DFT results

Calculations on CsAu3Ga4 [P4/mmm] with r2SCAN+rVV10 yield a K0 of 28 GPa.

Calculations on Hf3 K1 N2 O2 [R-3m] with r2SCAN+rVV10 yield an atomic volume of 12.6 Å³ per atom.

With r2SCAN+rVV10, we obtain for Ba4 Sb3 [I-43d] a magnetic moment per atom of 0.00 μB per atom.

With r²SCAN, we obtain for Mn3 N4 W1 [Pmn21] a magnetic moment per atom of 0.00 μB per atom.

Calculations on Al1 Ga11 O18 [Cm] with r2SCAN+rVV10 yield a theoretical bandgap of 3.19 eV.

With r²SCAN, we obtain for the H3 Mg46 N31(1-10) surface [P1] (remark: may be polar) a γ_surf of 1.36 J/m2.

Calculations on trizinc divanadate [P21/c] with r2SCAN+U yield a K0 of 67 GPa. When Zn3V2O8 (Cmce) is measured, the bulk modulus is 120 GPa (298 K, X-ray diffraction).

Calculations on Mo12FeSi3 [Pmmm] with r²SCAN yield a ΔEf of -0.23 eV/atom.

Calculations on As2 Cd1 In2 Te1 [P3m1] with r2SCAN+rVV10 yield a magnetic moment per atom of 0.00 μB per atom.

Calculations on the Mo6 Se7(10-11) surface [R3] with r²SCAN (remark: on the first side of (10−11), with the saddle 0.43 eV below the gas) yield a dissociative adsorption barrier of gas-phase NH3 (r2SCAN) of 0.00 eV.

Calculations on lead(IV) oxide [P-1] with GGA-PBEsol yield a ΔEf of -0.81 eV/atom. Experimentally, PbO2 (β, tetragonal, P42/mnm) has a formation enthalpy of -276.6 kJ/mol (298 K).

With r²SCAN, we obtain for As2 Ca1 Mo2 [P-6m2] a crystal density of 5.58 g cm⁻³, a formation energy ΔEcp relative to the most competing phases of 74 meV atom⁻¹, a cohesive energy of the solid of 4.41 eV/atom and an electronic DOS g(EF) of 0.55 per eV per atom.